Calculated properties

Calculations on a-InGaZnO$_{4}$:O_i (at a site where it rests at charge 0 as a peroxide ion, with O bonded to Ga at 1.91 Å, Ga at 2.08 Å, and O bonded to Zn at 2.00 Å, In at 2.17 Å, Fermi level at the conduction band minimum, against ½O2) with HSE06 (relaxed in HSE06) (remark: a learned potential made the glass; not checked against measurements, and a related check on crystals missed; one site in one model; a lower form of another sort isn't counted) yield a formation energy (charge -1) of 0.58 eV.
Calculations on the product complex for the gas-phase ligand-exchange reaction MoO$_{2}$I$_{2}$ + Al(CH$_{3}$)$_{3}$ → MoO$_{2}$(CH$_{3}$)I + Al(CH$_{3}$)$_{2}$I (singlet spin state) with r²SCAN-D4//ωB97X-D3(BJ) (remark: not checked against measurements) yield an enthalpy at 298 K relative to the separated reactants of -111.9 kJ/mol.